r2SCAN gives MnFeCo4Ga2 (R-3m) (R-3m order with 50% unlike pairs) a calculated band gap of 0.00 eV. PBEsol predicts that Sr4In5La (P4/mmm, tetragonal) has a calculated band gap of 0.00 eV. HSE06 gives Ca4MgZn3Ge4 (Imm2, orthorhombic) a calculated band gap of 0.00 eV. HSEsol gives VZn5Ag2 (I4/mmm, tetragonal) a calculated band gap of 0.00 eV. HSE06 predicts that PbMn4Se2Te3 (I-4m2, tetragonal) (at the lattice parameters of PbCd4Se2Te3) has a calculated band gap of 1.56 eV. rev-vdW-DF2 predicts that Sb4Te3 (R-3m, rhombohedral) ([0001] axis strained uniaxially by +2.4%) has a calculated band gap of 0.00 eV. HISS+SOC gives Sc2PBi (P6_3/mmc, hexagonal) a calculated band gap of 0.00 eV. r²SCAN+SOC gives NbSnPtTe6 (R3) (-1% biaxial strain in the (0001) plane) a calculated band gap of 0.00 eV. GW (G0W0 from r²SCAN) predicts that AlSBr (R3m, rhombohedral) has a calculated band gap of 4.69 eV. r²SCAN+D3(BJ) gives MoVS4 (R3m, rhombohedral) a calculated band gap of 0.00 eV. HSE06 gives YPd2Al3 (P6/mmm) a calculated band gap of 0.00 eV. vdW-DF-C09 predicts that C4H5N3O5 (P-1, triclinic) has a calculated band gap of 2.48 eV. Experimentally, LaF3 (P-3c1) has a band gap of 9.7 eV. LDA gives LaF3 (lanthanum fluoride) (Pmmn, orthorhombic) a calculated band gap of 5.93 eV. r²SCAN-L predicts that Ti3Co2Au3 (P-62m, hexagonal) has a calculated band gap of 0.00 eV. PBEsol+DMFT predicts that FePdS2 (P-6m2) (on the lattice of VPdS2) has a calculated band gap of 0.00 eV. HSE06 predicts that Pb3HgTe4 (P4/mmm, tetragonal) (at 6 GPa) has a calculated band gap of 0.00 eV. HSE06 gives GeH4 (germane) (P2_12_12_1, orthorhombic) a calculated band gap of 7.06 eV. MS-B86bl gives W2Sn3S3Se7 (P3m1, trigonal) a calculated band gap of 0.00 eV. HSE06 predicts that GaNbO4 (gallium niobate) (C2/m, monoclinic) (+3% (001) biaxial strain) has a calculated band gap of 5.03 eV. HSE06 predicts that TaPdHg2 (P4/mmm, tetragonal) has a calculated band gap of 0.00 eV. GW (G0W0 from PBE) gives C10H10Cl2ZnN6O2 (P-1, triclinic) (at the lattice parameters of C10H10Cl2HgN6O2) a calculated band gap of 5.14 eV. HSE06 predicts that CsRbP2O5 (P1, triclinic) has a calculated band gap of 5.72 eV. BLYP gives a sheet of VOCl a calculated band gap of 0.00 eV. PBEsol+DMFT predicts that NiPd2Fe (P4/mmm) has a calculated band gap of 0.00 eV. r²SCAN+D3(BJ) predicts that Ti2SnSe6 (P-31m, trigonal) (sheared by +3.6% between the [11-20] and [1-100] axes) has a calculated band gap of 0.00 eV. HSE06 gives LaGd3Cd12 (P-6m2, hexagonal) a calculated band gap of 0.00 eV. In experiments on Sr3Ti2O7 (I4/mmm), the band gap is 3.2 eV (layered perovskite). HSE06 gives Ruddlesden–Popper Sr3Ti2O7 a calculated band gap of 3.43 eV. sX-LDA gives PbTaNbO6 (P-1) (P-1 order with 67% unlike pairs) a calculated band gap of 3.72 eV. PBEsol+DMFT predicts that Mo3Pt5 (P4/mmm, tetragonal) has a calculated band gap of 0.00 eV. GLLB-SC gives CsHgGaF6 (P312, trigonal) (sheared by +4.5% between the [11-20] and [1-100] axes) a calculated band gap of 6.21 eV. HSE06 gives ZnSbAs (P3m1) (-1.5% biaxial strain in the (0001) plane) a calculated band gap of 0.00 eV. MS1 predicts that TiVIr6 (P-6m2) (at 20 GPa) has a calculated band gap of 0.00 eV.